Computed values

Crystal & Case & Functional & Remark & Result \\
\hline
bond cleavage in adsorbed SiHBr yielding SiBr* + H* on the Mo/Si termination of tetragonal MoSi$_2$(110) & - & optB88-vdW//rev-vdW-DF2 & not checked against measurements & reaction energy (each species adsorbed separately) -0.07 eV \\
the reaction Hf(CpH)(NH2)Cl* → Hf(CpH)Cl* + NH2* on Hf/N-terminated HfN(100) & - & optB88-vdW//rev-vdW-DF2 & this method puts whole depositions too far uphill & reaction energy (each species adsorbed separately) 0.83 eV \\
bare amorphous Al2O3 & ligand transfer O* + COF2 → O-COF* + F*, which hands F to a top Al atom (originally bonded to 3 O), 1.11 nm² cell & rev-vdW-DF2//r2SCAN+rVV10 & not checked against measurements; a halogen has also taken the site of a surface O; one patch of a glass that a learned potential made & reaction energy (from the separated reactants to the product, at the best site found) -2.93 eV \\
decomposition of surface-bound C$_2$H$_4$ to 2 surface-bound CH$_2$ fragments on the Rh(100) facet & - & rev-vdW-DF2 & not checked against measurements & reaction energy (each species adsorbed separately) 0.19 eV \\
SiH$_2$Cl$_2$* → SiHCl$_2$* + H* on the Si-terminated Mo$_3$Si(110) surface with 3.7 N(CH$_3$)$_2$/nm² preadsorbed & simulation cell of 1.35 nm² in the surface plane & r2SCAN+rVV10//rev-vdW-DF2 & not checked against measurements; the layer rearranges into a higher form than its reference, and a lower one may exist; the search may have missed a lower arrangement of the layer & reaction energy (each species adsorbed separately) 0.23 eV \\
HfF* decomposition to Hf* + F* on Si-terminated HfSi(210) (axis convention b < c < a) & - & r2SCAN+rVV10//rev-vdW-DF2 & this method puts whole depositions too far uphill & reaction energy (each species adsorbed separately) 1.10 eV \\
hydroxylated (010) surface of β-Ga$_2$O$_3$, with terminal and bridging OH at 5.8 and 5.8 nm⁻² respectively & etch step *Ga + *OH + HF(g) + NH3(g) → *Ga-F + H2O(g) + NH3(g) (HF turning OH into H2O, with NH3 as the proton's relay), periodic slab with a lateral area of 1.37 nm² & rev-vdW-DF2//r2SCAN+rVV10 & not checked against measurements & reaction energy (from the separated reactants to the separated products) 0.13 eV; reaction energy (from the separated reactants to the separated products, at the best site found) -0.38 eV; reaction energy (from the separated reactants to the adsorbed products, before desorption) -1.92 eV \\
Ta$_3$N$_5$ glass & reaction Ta-N + H2S → Ta-SH + H-N of one molecule with one Ta-N bond, local geometry of one site picked for a low-energy final state: 1.94 Å bond from the attacked Ta (5 N ligands) to the leaving N (bound to 3 Ta, angles to the bond 100° and 102°) & r2SCAN on r2SCAN+rVV10 geometries & the same calculation in r2SCAN+rVV10 missed its lab check on reaction energies; a learned potential made the glass; other bonds change too; the search is unsure in glasses with a metal; the molecule falls apart with no barrier; the attacked bond doesn't fully break & reaction energy (from the free gas and the empty glass, negative if favourable) 0.13 eV \\
otherwise unpassivated InN(10-10) surface & reaction Ga(CH3)2* → GaCH3* + CH3* (decomposition of an adsorbed fragment; the group's CH3 moves to a surface In atom that is three or more bonds from its site, and its Ga atom bonds to a surface N atom that is two bonds from its site) at two bonded surface atoms (In-H and N-Ga(CH3)2), 1.61 nm² slab cell & HSE06-D3(BJ)//r2SCAN+rVV10 & not checked against measurements & reaction energy 0.02 eV; reaction energy (to the product, at the best site found) -0.61 eV \\
ScF3(100) at its fivefold site & ligand transfer F* + AlCl(CH3)2 → Cl* + AlF(CH3)2, which hands Cl to a top Sc atom (originally bonded to 5 F; already with 1 Cl in place of as many F), 1.62 nm² cell & ωB97M-V//r2SCAN+rVV10 & not checked against measurements; other bonds change too & reaction energy (from the separated reactants to the separated products) 0.18 eV; reaction energy (from the separated reactants to the adsorbed products, before desorption) -1.70 eV; desorption energy of the gaseous product 1.87 eV \\
pristine anatase TiO$_2$(101) & reaction AlMe2* → AlMe* + Me* (further dissociation; following AlMe3 → AlMe2* + Me*; the grafted Al is bonded to two O of the surface), 1.16 nm² slab cell & HSE06-D3(BJ)//r2SCAN+rVV10 & not checked against measurements & reaction energy 0.47 eV; reaction energy (to the product, at the best site found) 0.11 eV \\
SiOₓ glass (x = 1.5, simulated as Si$_{44}$O$_{66}$) & reaction Si-O + NH3 → Si-NH2 + H-O of one molecule with one Si-O bond, cleavage of one 1.64 Å bond selected for a low-lying TS, attacked Si coordinated to 3 O and 1 Si, departing O to 2 Si, bond angle 141° at that O & rev-vdW-DF2 on r2SCAN+rVV10 geometries & the same calculation in r2SCAN+rVV10 missed its lab check on reaction energies; the glass is a bond-switching model & reaction energy (from the free gas and the empty glass, negative if favourable) 0.37 eV \\
surface reaction CH$_3$CHC_ads → CH$_2$CHC_ads + H_ads on single-crystal Pt(111) & - & rev-vdW-DF2 & not checked against measurements & reaction energy (each species adsorbed separately) 0.14 eV \\
GeS$_2$ glass & reaction Ge-S + NH3 → Ge-NH2 + H-S of one molecule with one Ge-S bond, one bond selected for low E$_{TS}$, r = 2.15 Å, CN(attacked Ge) = 3 S, CN(leaving S) = 2 Ge, θ(Ge–S–Ge) = 105° & r2SCAN+rVV10 & this method missed its lab check on reaction energies; a learned potential made the glass; other bonds change too; includes a settling of the glass itself & reaction energy (from the free gas and the empty glass, negative if favourable) -0.91 eV \\
amorphous SiOCN with 11 at.% H (Si$_{40}$O$_{40}$N$_{18}$C$_{10}$H$_{14}$ model) & reaction Si-N + HBr → Si-Br + H-N of one molecule with one Si-N bond, for a representative 1.74 Å Si–N bond, attacked Si coordinated by 3 O and 1 N, leaving N by 1 H and 2 Si at 107° and 139° to the bond & r2SCAN+rVV10 & this method missed its lab check on reaction energies; the glass is a bond-switching model; the attacked bond doesn't fully break & reaction energy (from the free gas and the empty glass, negative if favourable) 1.01 eV \\
reaction Ti(NH2)Cp2* + H* → Ti(NH2)(Cp)* + CpH* on N/Ti-terminated TiN(100) & - & optB88-vdW//rev-vdW-DF2 & this method puts whole depositions too far uphill & reaction energy (each species adsorbed separately) 0.30 eV \\
the reaction Al(dmap)Cl* → AlCl* + dmap* on Al-terminated Ni2Al3(10-11) & dmap: 1-dimethylamino-2-propoxide & RPBE//rev-vdW-DF2 & this method puts whole depositions too far uphill & reaction energy (each species adsorbed separately) -0.19 eV \\
(2×1)-reconstructed Ge(100) surface with each dimer atom capped by a single H & etch step F2(g) → F (on a further Ge) + F (on the site's neighbour H), with the surface's Ge-H (the named bond) parted, which frees HF (the first reaction of F2 near the Ge-H end group's bond of (*Ge)2(*GeH)GeH), periodic slab with a lateral area of 1.28 nm² & rev-vdW-DF2//r2SCAN+rVV10 & not checked against measurements & reaction energy (from the separated reactants to the product) -4.47 eV \\
the reaction CH2C(CH)O* → CH2C(C)O* + H* on Al/Ru-terminated RuAl(110) & - & r2SCAN+rVV10//rev-vdW-DF2 & not checked against measurements; the slab's lower magnetic state isn't used & reaction energy (each species adsorbed separately) -0.09 eV \\
biaxially strained (+3.0%) clean Si(001)-(2×1) & reaction Sb (adatom) + Si (top layer) → Sb (top layer) + Si (adatom) (an adatom's exchange into the top layer), 2.51 nm² slab cell & r2SCAN+rVV10 & not checked against measurements; a bare dimer is flat rather than buckled in some state; a structure isn't fully relaxed; its electronic state is in doubt; on this stretched face a flat dimer may be lower & reaction energy -0.25 eV \\
BH$_3$(a) → BH$_2$(a) + H(a) on the Ru(0001) surface with a preadsorbed oxygen density of 11.8 atoms/nm² & simulation cell of 1.02 nm² in the surface plane & r2SCAN+rVV10//rev-vdW-DF2 & not checked against measurements & reaction energy (each species adsorbed separately) -0.05 eV \\
silicon-rich amorphous SiN:H network in which H makes up 13% of the atoms (Si$_{52}$N$_{56}$H$_{16}$ cell) & reaction Si-N + HCl → Si-Cl + H-N of one molecule with one Si-N bond, at one 1.76 Å bond picked for a low product, with the attacked Si bonded to 1 H, 2 N and 1 Si, and the leaving N to 3 Si at angles of 119° and 125° to the bond & PBE0-D3(BJ) on r2SCAN+rVV10 geometries & the same calculation in r2SCAN+rVV10 missed its lab check on reaction energies; the glass is a bond-switching model & reaction energy (from the free gas and the empty glass, negative if favourable) -1.14 eV \\
Si$_2$H$_6$* → 2 SiH$_3$* at the Ni/Si-terminated NiSi(111) surface covered beforehand by 2.6 PF$_3$ per square nanometre & simulation cell of 1.16 nm² in the surface plane & r2SCAN+rVV10//rev-vdW-DF2 & not checked against measurements & reaction energy (each species adsorbed separately) -1.76 eV \\
reaction Al(CH$_3$)$_2$Cl* + Ti(CH$_3$)Cl$_3$* → Al(CH$_3$)$_2$Cl$_2$* + Ti(CH$_3$)Cl$_2$* on the Al-terminated Al$_3$Ti(110) surface & - & rev-vdW-DF2 & this method puts whole depositions too far uphill; an adsorbate has partly split & reaction energy (each species adsorbed separately) 0.27 eV \\
bond scission of adsorbed CH$_2$CCHCCH that gives CH$_2$CCH* and CHC* on the Al-terminated (100) surface of NiAl & - & rev-vdW-DF2 & not checked against measurements & reaction energy (each species adsorbed separately) -0.18 eV \\
amorphous SiBCN with 8 at.% H (Si$_{28}$B$_{24}$N$_{54}$C$_8$H$_{10}$ model) & reaction B-C + CH3OH → B-OCH3 + H-C of one molecule with one B-C bond, single typical site, bond length 1.6 Å, target B coordination: 2 N and 1 C, leaving C coordination: 4 B, angles to the bond at C: 108°, 118°, 119° & rev-vdW-DF2 on r2SCAN+rVV10 geometries & the same calculation in r2SCAN+rVV10 missed its lab check on reaction energies; the glass is a bond-switching model; this glass's gap and easiest reactions may be those of defects & reaction energy (from the free gas and the empty glass, negative if favourable) 0.99 eV \\
otherwise bare Si(001)-(2×1) & reaction I* + H* → HI(g) (recombinative desorption) at facing atoms of two dimer rows (Ge-I and Ge-H), 2.36 nm² slab cell & HSE06-D3(BJ)//r2SCAN+rVV10 & not checked against measurements; a state with two lone dangling bonds may have a lower, spin-polarized form & reaction energy (to the separated products) 2.14 eV \\
amorphous La2Si2O7 & reaction La-O + HCl → La-Cl + H-O of one molecule with one La-O bond, at one 2.46 Å bond picked as typical, with the attacked La bonded to 6 O, and the leaving O to 1 Si and 2 La at angles of 120° and 132° to the bond & rev-vdW-DF2 on r2SCAN+rVV10 geometries & the same calculation in r2SCAN+rVV10 missed its lab check on reaction energies; a learned potential made the glass; other bonds change too; the search is unsure in glasses with a metal; the molecule falls apart with no barrier & reaction energy (from the free gas and the empty glass, negative if favourable) 0.05 eV \\
CH$_3$OH* → CH$_3$O* + H* on Ir(211) precovered with 1.6 hfac nm⁻² & 1.82 nm² cell, hfac: hexafluoroacetylacetonate & optB88-vdW//rev-vdW-DF2 & not checked against measurements & reaction energy (each species adsorbed separately) -0.26 eV \\
breakup of surface-bound CH$_3$CHCH$_2$ into an adsorbed CH$_3$CHCH fragment and one hydrogen adatom on the scandium/silicon-terminated (010) face of ScSi (c the shortest axis, b the longest) & - & r2SCAN+rVV10//rev-vdW-DF2 & not checked against measurements & reaction energy (each species adsorbed separately) -0.01 eV \\
the reaction ZrF3* → ZrF2* + F* on Si-terminated ZrSi2(021) (axes c < a < b) & - & rev-vdW-DF2 & this method puts whole depositions too far uphill & reaction energy (each species adsorbed separately) 0.29 eV \\
clean Si$_{0.5}$Ge$_{0.5}$(001)-(2×1) with a$_{in}$-plane = a_Si (ε = −2.0%) & reaction Se (adatom) + Si (top layer) → Se (top layer) + Si (adatom) (an adatom's exchange into the top layer), 2.36 nm² slab cell & r2SCAN+rVV10 & not checked against measurements; one random arrangement of the alloy & reaction energy 0.41 eV \\